Computed values

Calculations on Ba2Sr2AgAuO4F2 in Cm (2 + 2 superlattice) with HLE17 (remark: doubtful) yield an orientationally averaged effective hole mass (harmonic average) of 6.288 m_0.